Simulation summary

We ran r2SCAN+rVV10 on Mo(CO)6 adsorbed on fluorinated rutile TiO2(110), with 5.2 terminal F and 5.2 bridging F per nm² (coverage 0.87 per nm², intact) (remark: the gap nearly closes, so it's sensitive to the cell and method; the surface is metastable, as it has a lower form) and found that its nearest nonbonded approach of adsorbate C to surface F is 2.90 Å and its largest change in molybdenum-carbon bond length on adsorption is 0.010 Å.